Calculated properties

Within r²SCAN+rVV10, a shorted FeCAP made of (111)-oriented Pca21 Hf0.5Zr0.5O2 and Ru(0001) electrodes (6 cation planes thick, ordered alloy, hcp Ru strained to fit the film, abrupt single-domain model, polarization counted from cubic fluorite, with 1 O removed for each outermost cation at its top interface, polarized away from the top interface, at the interface that the polarization points toward) (remark: not checked against measurements) is found to have a distance between the film's outermost cation plane and the first electrode plane of 2.79 Å, an out-of-plane buckling of the electrode's atomic layer adjacent to the film of 0.16 Å, an areal charge density σ of the nearer electrode half from Bader analysis of -0.89 e/nm², an average net Bader charge of the outermost O in the film of -1.27 e and a Δz_max of the film's O beyond its outermost cations of 0.78 Å.